First-principles data

- AlN [P63mc], ordered alloy with Te on 1 of 8 N sites, wurtzite structure, neutral Al8N7Te cell of symmetry P3m1, in tension along [0001], other stresses relaxed: DFT (r2SCAN) (remark: the structure may change to another form before the highest stress) interatomic distance of the most elongated Al-N neighbor pair at 9.4% strain in tension 2.489 Å, interatomic distance of the most elongated Al-N neighbor pair at 10% strain in tension 3.799 Å, interatomic distance of the most elongated Al-N neighbor pair at 12.5% strain in tension 3.934 Å, interatomic distance of the most elongated Al-N neighbor pair at 15% strain in tension 4.066 Å, interatomic distance of the most elongated Al-N neighbor pair at 17.5% strain in tension 4.196 Å, interatomic distance of the most elongated Al-N neighbor pair at 19% strain in tension 4.274 Å